Simulation summary

Q: What does HSE06 give for the N_O–B_Si center in alpha-quartz SiO2 (charge 0, spin 1, about C1 symmetry, nucleus: O with 1 B at 1.42 Å and 1 Si at 1.60 Å, 2.43 Å from the atom with the most spin) (remark: the ground state is unsure; HSE06, which gave the structure, may spread the hole too far)?
A: The a_iso(¹⁷O) is -5.12 MHz, the anisotropic part b of the ¹⁷O hyperfine interaction (A∥ = a_iso + 2b) is -2.79 MHz, the ¹⁷O quadrupole coupling constant is -6.16 MHz, the asymmetry of the EFG tensor is 0.12, the spin density integrated over the atom's Voronoi cell is 0.031 electrons and the s-orbital spin population in the atom's PAW sphere is 0.002 electrons.

Task: estimate the transition-state theory on rev-vdW-DF2//r²SCAN+rVV10 result for the reaction [C2H3O2]* + AlMe2(OiPr) → Me* + [C2H3O2]AlMe(OiPr)* (AlMe2(OiPr) = isopropoxodimethylaluminium) at a full inhibitor layer of acetic acid (bound by AcOH → C2H3O2* + ½ H2; 7.4 per nm²), less one molecule per cell, on clean W(110) (1.48 nm² cell, gas at 10 Pa) (remark: not checked against measurements; with estimated vibrations).
Answer: log10 of the surface reaction rate constant relative to the adsorbed state, k in s⁻¹, T = 250 °C -11.3

Task: estimate the LC-ωPBE-D3(BJ)/SMD//B3LYP-D4 with no outer waters result for [Ru(NH3)2(H2O)4]^3+ + NH3 <=> [Ru(NH3)3(H2O)3]^3+ + H2O (aqueous) (remark: the same calculation in ωB97M-V/SMD missed its lab check; the method's mean absolute error on like measurements is 8.8 log units).
Answer: log stability constant (log₁₀ K) at 25 °C 10.8

Task: estimate the transition-state theory on HSE06-D3(BJ)//r²SCAN+rVV10 result for the reaction O-H* + HfI4 → O-HfI3* + HI at a full inhibitor layer of trimethoxy(propyl)silane (bound by Si(nPr)(OMe)3 + H* → SiC5H13O2* + CH4O; 2.5 per nm²) on amorphous HfO2 with 6.7 OH per nm² (1.19 nm² cell, gas at 10 Pa) (remark: not checked against measurements; an unconfirmed saddle; one patch of a glass that a learned potential made; the separated products may be too high; with estimated vibrations).
Answer: log10(r_net / s⁻¹) per site at 150 °C, competing reactions neglected 1.1, log10(r_net / s⁻¹) per site at 250 °C, competing reactions neglected 0.5 and log10(r_net / s⁻¹) per site at 350 °C, competing reactions neglected 0.2

Task: estimate the HSE06 on r²SCAN geometries result for an In atom (bonded to 5 O and 1 H; to 6 O without the defect; 2.31 Å from the defect) at an O vacancy holding one H (charge +1; as H on metal; the missing O was bonded to 4 In; nearest metals In at 2.1 Å, In at 2.3 Å, In at 2.3 Å, In at 2.5 Å and Ga at 3.5 Å) in non-crystalline In–Ga–Zn oxide with [In]:[Ga]:[Zn] = 3:1:2 (remark: such values missed their lab check, which had only other elements; a learned potential made the glass).
Answer: ¹¹⁵In nuclear quadrupole coupling constant (C_Q) -177 MHz

Task: estimate the ωB97X-D3(BJ) result for gaseous CuH(vtms)⁺ (doublet, rearranged, cation of: hydrido(vinyltrimethylsilane)copper).
Answer: Hirshfeld atomic charge of Cu 0.61 e and Hirshfeld N_α − N_β for the Cu atom 0.26

Task: estimate the r²SCAN + Boltzmann transport with a constant mean free path result for Li2ZnSi [P63/mmc, no. 194] (r2SCAN structure) (remark: this method missed its lab check; the bands' parts of the mean Hall coefficient nearly cancel, so unequal scattering could change even its sign; so anisotropic that a polycrystal's value can lie far from the mean).
Answer: ordinary Hall coefficient for B ∥ a and ω_cτ ≪ 1 at 295 K (R_H < 0 for electrons) -20.8 ×10⁻¹⁰ m³/C, ordinary Hall resistivity per unit field ρ_H/B at 295 K for weak B along c (negative for electron-like conduction) 21.8 ×10⁻¹⁰ m³/C and low-field ordinary Hall constant at 295 K, averaged over field directions (positive if hole-like) -6.58 ×10⁻¹⁰ m³/C

Task: estimate the transition-state theory on optB88-vdW//r²SCAN+rVV10 result for the reaction C4H12NOSi* + H2 → C4H13NOSi + H* at a full inhibitor layer of bis(dimethylamino)dimethylsilane (bound by SiMe2(NMe2)2 + H* → SiC4H12N* + C2H7N; 2.3 per nm²) on monoclinic ZrO2(-111), hydroxylated (4.5 bridging OH per nm²) (1.33 nm² cell, gas at 10 Pa) (remark: r2SCAN+rVV10 missed its lab check on layers' densities and losses; a higher saddle may lie on the way; with estimated vibrations).
Answer: Arrhenius E_a of the reaction from the adsorbed state at 250 °C 1.73 eV, log10 of the surface reaction rate constant relative to the adsorbed state, k in s⁻¹, T = 250 °C -5.1, log10(k_rev/s⁻¹) at 250 °C 12.8 and decadic logarithm of the reaction probability per incident molecule at 250 °C -23.5